Simulation summary

At the PBE+D3 level, the (10-10) surface of CdAl (R-3m) (4.3 Å film) shows a work function Φ of 3.97 eV.